When MnB₃ [C2/m] is calculated with MACE-MPA-0 (machine-learned potential), the B_0 is 262 GPa.
We ran PBEsol on K₂NaCrH₆ [Fm-3m] and found that its B_0 is 29 GPa.